We ran HSE on Pd on B's site in cubic BAs (F-43m) and found that its d_min(Pd–As), q = 0 is 2.29 Å, its off-center distance of the Pd dopant, charge state 0 is 0.21 Å, its d_min(Pd–As), q = -1 is 2.27 Å and its off-center distance of the Pd dopant, charge state -1 is 0.12 Å.
When Ga on As's site near the interface of pseudomorphic In0.5Ga0.5As on InP(001) (9.6 Å into the In0.5Ga0.5As from interface 2, at a site bonded to 2 Ga + 2 In) is calculated with HISS (remark: one site in one model; the same calculation in HSE06 missed its lab check), the E(0/-1) − E_V, with E_V of In₀.₅Ga₀.₅As is 0.55 eV.